Task: estimate the r2SCAN+SOC result for electrons as charge carriers in Ca3GaN3 (P6_3/m).
Answer: Seebeck coefficient (1e+18 cm⁻³ doping, 300 K) -326 μV/K, Seebeck coefficient (1e+19 cm⁻³ doping, 300 K) -146 μV/K and Seebeck coefficient (1e+20 cm⁻³ doping, 300 K) -41 μV/K

Task: estimate the HSE06+SOC result for holes in Bi3SeS3 (P2_1/m).
Answer: Seebeck coefficient (1e+18 cm⁻³ doping, 300 K) -2 μV/K, Seebeck coefficient (1e+19 cm⁻³ doping, 300 K) -2 μV/K, Seebeck coefficient (1e+20 cm⁻³ doping, 300 K) -2 μV/K and Seebeck coefficient (1e+21 cm⁻³ doping, 300 K) -9 μV/K

Q: What does HSE06+SOC give for holes in SnSe5 (C2/m)?
A: The Seebeck coefficient (1e+18 cm⁻³ doping, 300 K) is 545 μV/K, the Seebeck coefficient (1e+19 cm⁻³ doping, 300 K) is 350 μV/K, the Seebeck coefficient (1e+20 cm⁻³ doping, 300 K) is 173 μV/K and the Seebeck coefficient (1e+21 cm⁻³ doping, 300 K) is 46 μV/K.

Task: estimate the r2SCAN+SOC result for holes in Ca2(PO4)Cl (Pbcm).
Answer: Seebeck coefficient (1e+18 cm⁻³ doping, 300 K) 676 μV/K, Seebeck coefficient (1e+19 cm⁻³ doping, 300 K) 478 μV/K, Seebeck coefficient (1e+20 cm⁻³ doping, 300 K) 284 μV/K and Seebeck coefficient (1e+21 cm⁻³ doping, 300 K) 108 μV/K